DFT results

compound & symmetry & system & functional & surface energy [J/m²] \\
\hline
RuNiSi4 & P4/mmm, no. 123 & (101) surface, 12.8 Å thick & MACE-MPA-0 (machine-learned potential) & 1.05 \\